Calculated properties

SiO(SO4) in C2/c, No. 15 | DFT (r2SCAN) | bulk modulus K: 131 GPa
CrPO4 (chromium orthophosphate) in Pnma, No. 62 | DFT (r2SCAN) | bulk modulus K: 131 GPa
Zr2SbN2 in P-3m1, No. 164 | DFT (r2SCAN) | bulk modulus K: 134 GPa
LiY8Cu3P4O8 in Aem2 | DFT (r2SCAN) | bulk modulus K: 125 GPa